[r2SCAN on r2SCAN+rVV10 geometries] adsorbate-free Rh(111), surface Rh atom (bonded to 9 Rh, and to C of the adsorbate; 0.2 Å above the adsorbate-free surface's top heavy atom; one of 3 alike) beside intact adsorbed Co(CO)3(NO), adsorption density 1.01 nm⁻² (remark: at best metastable, as a reacted form is lower): Bader charge of Rh (ground state) = 0.02 e, Bader charge of Rh (with the core hole, counting its charge) = -0.10 e